Calculated properties

Within MACE-MPA-0 (machine-learned potential), BaNa2S2 in P-3m1 is found to have a cell volume per atom of 27.7 Å³/atom.
Cd4S3Se in Pm-3m was studied in DFT (LDA), where its cell volume per atom equals 20.1 Å³/atom.
FeYAsS in P4/nmm (spins alternating (001) planes) was studied in WC, where its total magnetic moment per atom equals 0.00 μ_B/atom.
Within PET-OMat-S (machine-learned potential), NbSi4Ti in F222 (biaxial ε_∥ = -2.4%, (010) plane) is found to have a cell volume per atom of 14.0 Å³/atom.
Within DFT-PBEsol, MoO12W3 in Cm (at 10 gigapascals) is found to have a cell volume per atom of 13.3 Å³/atom.
HfO8Zr3 in Pmm2 (biaxial ε_∥ = -1.6%, (100) plane) was studied in HSE06@PBE, where its calculated E_g^dir equals 6.172 eV.
Within hybrid DFT (HSE06), GeSi7 in P-43m is found to have a calculated E_g^dir of 1.126 eV.
Experiment gives Sn3N4 (Fd-3m) a band gap of 1.55 eV (γ, spinel). spinel tin nitride in Fd-3m was studied in DFT-PBE, where its calculated E_g^dir equals 0.237 eV.
Within SevenNet-l3i5 (machine-learned potential), LuO7ScSi2 in C2 (uniaxially strained by -2.25% along [100]) is found to have a strain energy of 4.297 meV atom⁻¹ and an applied uniaxial stress (σ > 0 for tension) of -4.915 GPa.
Within DFT (r2SCAN), FeRu in Pm-3m (+2% (001) biaxial strain, out-of-plane dimension fixed) is found to have a DOS near E_F (about ±0.4 eV) of 0.982 states/eV per atom and a maximum atom-resolved spin moment of 3.012 μB.
Within LAK, scandium aluminate in Cm (uniaxially strained by -1.6% along [100]) (remark: doubtful) is found to have a directional harmonic mean hole mass ⟨1/m_h*⟩⁻¹ of 1.616 m_0.
SnSiO4 in P2 was studied in DFT (r2SCAN), where its Sn-site bond length averaged over the 4 nearest neighbours equals 1.925 angstrom.
FeTe2Zn in P-4m2 (+3.6% (001) biaxial strain, out-of-plane dimension fixed) was studied in rev-vdW-DF2 (remark: doubtful), where its DOS near E_F (about ±0.4 eV) equals 0.798 states/eV per atom.
In8N7As in Cm (-1% biaxial strain in the (100) plane) was studied in DFT-PBE, where its DOS near E_F (about ±0.4 eV) equals 0.059 states/eV per atom, its strain energy equals 2.265 meV atom⁻¹ and its average in-plane stress (tensile positive) equals -2.016 GPa.
Within DFT (r2SCAN), C5GeSi4Sn2 in Pm (uniaxially strained by +1% along [100]) is found to have a DOS near E_F (about ±0.4 eV) of 0.080 states/eV per atom.
Within DFT (LDA), manganese gallium nitride in Pm-3m (+3.6% [110]/[001] shear strain) is found to have a total magnetic moment per atom of 0.58 μ_B/atom.